Crystal & Functional & Elastic tensor component C$_{33}$ [GPa] & Elastic tensor component C$_{44}$ [GPa] & Elastic tensor component C$_{66}$ [GPa] \\
\hline
hedenbergite (CaFeSi$_2$O$_6$) & r2SCANh & 269 & 68.1 & 33.2 \\